Simulation summary

SCAN+rVV10 predicts that Hg2Al intermetallic (No. 65) (remark: doubtful: it relaxed to a cell whose proportions differ from the given one's by over 8%) has a calculated band gap of 0.00 eV.
r2SCAN+D3(BJ)-ATM gives Ga6AlP5As2 (R3m) a calculated band gap of 1.65 eV.
r2SCAN meta-GGA predicts that NiAu2Zn intermetallic (No. 119) has a calculated band gap of 0.00 eV.
HSE06+D3 gives CaClI (No. 12) (-3% uniaxial strain along [001]) a calculated band gap of 5.37 eV.
HSE06 hybrid DFT predicts that LiGeNO (No. 59) has a calculated band gap of 3.39 eV.
DFT-LDA predicts that PtPdS4 (P21/c) (remark: doubtful: the gap is so narrow that the bands may be crossed or inverted) has a calculated band gap of 0.14 eV.
HSE06 hybrid DFT predicts that MnAu5 intermetallic (No. 189) (+6.75% shear strain between [0001] and [1-100]) has a calculated band gap of 0.00 eV.
B3LYP gives zinc indium gallium telluride (ZnInGaTe4) (No. 82) a calculated band gap of 2.08 eV.
GGA-PBEsol gives scandium indium sulfide (Sc2In2S) (No. 166) (-1% uniaxial strain along [11-20]) a calculated band gap of 0.00 eV.
DFT-LDA gives MAX-phase niobium gallium carbide (-1.5% biaxial strain in the (0001) plane) a calculated band gap of 0.00 eV.
GAM predicts that AgBSe2 (C2/m) has a calculated band gap of 0.00 eV.
HISS predicts that barium tantalum nitride (BaTaN2) (No. 166) has a calculated band gap of 0.00 eV.
HSE06 hybrid DFT predicts that AgPt (P4/nmm) (on the lattice of RuPt) has a calculated band gap of 0.00 eV.
PBE0 predicts that Ga4BAs5 (No. 160) (+1% uniaxial strain along [11-20], other dimensions held) has a calculated band gap of 1.23 eV.
GGA-PBEsol predicts that Rh3PtGa2 intermetallic (No. 10) has a calculated band gap of 0.00 eV.
r2SCAN+rVV10 predicts that Ag8SF6 (No. 148) has a calculated band gap of 0.29 eV.
HSE06+D3(BJ) predicts that Sb2Se2Te (No. 160) has a calculated band gap of 0.44 eV.
Measurements on unstrained AuIn2 (Fm-3m) find a band gap of 0 eV (a metal, no gap). PBEsol+SOC predicts that AuIn2 (Fm-3m) (-0.75% uniaxial strain along [110]) has a calculated band gap of 0.00 eV.
SCAN0 gives CaP4 (P21/c) a calculated band gap of 1.91 eV.
DD-PBE0 predicts that Li3PSSe3 (Cm) has a calculated band gap of 3.68 eV.
HSE03 gives BeGePAs (No. 24) a calculated band gap of 1.22 eV.
r2SCAN meta-GGA gives Y2PtAg intermetallic (No. 38) a calculated band gap of 0.00 eV.
HISS gives Ga5N2AsSb2 (No. 160) a calculated band gap of 0.00 eV.
r2SCAN+D3(BJ)+SOC predicts that barium lithium selenide (BaLi2Se2) (No. 139) has a calculated band gap of 2.04 eV.